Calculated properties

crystal & symmetry & method & remark & net moment [μB per atom] \\
\hline
PdSn4 & Ccce & r2SCAN & - & 0.00 \\
La$_4$Sn$_3$ & I-43d & r2SCAN+rVV10 & - & 0.00 \\
TiVGaC & P6$_3$mc & r2SCAN & - & 0.00 \\
rhombohedral Sb2Te3 & R-3m & r2SCAN+rVV10 & - & 0.00 \\
Mg$_6$Ni & P-1 & r2SCAN & - & 0.00 \\
Cu₂HgSnTe₂S₂ & No. 5 & r2SCAN+rVV10 & - & 0.00 \\
Ni$_2$HfGa & Fm-3m & r2SCAN & - & 0.00 \\
Sr$_3$Cu$_2$Sc$_2$O$_5$S$_2$ & I4/mmm & r2SCAN+rVV10 & - & 0.00 \\
CaVSi$_2$O$_6$ & C2/c & r2SCAN+U & - & 0.00 \\
NaLiFe$_2$Sn$_4$O$_{12}$ & C2 & r2SCAN+U & - & 0.00 \\
Li3RhH4 & Cmcm & r2SCAN & - & 0.00 \\
Mg3Ni7As4 & C2/m & r2SCAN & - & 0.00 \\
Ba$_4$Nd$_2$Cu$_6$O$_{13}$ & Fmmm & r2SCAN & 4f moments left out & 0.00 \\
BaPtF$_6$ & R-3 & r2SCAN & - & 0.00 \\
anti-Ruddlesden-Popper Ba$_4$Sb$_2$O & I4/mmm & r2SCAN & - & 0.00 \\
Sr$_2$PtH$_6$ & I4/mmm & r2SCAN & - & 0.00 \\